At the r²SCAN level, a rhombohedral LaNi2Si(0001) slab (space group R-3m) (remark: on the La side of (0001), next to La) shows an energy of H2O's fragments side by side in r2SCAN of -3.49 eV.
According to r²SCAN, an orthorhombic CaCu2Si(1 0 1) slab (space group Pnma) (remark: on (101), O next to Ca, H to Si) has an energy of H2O's fragments side by side in r2SCAN of -1.33 eV.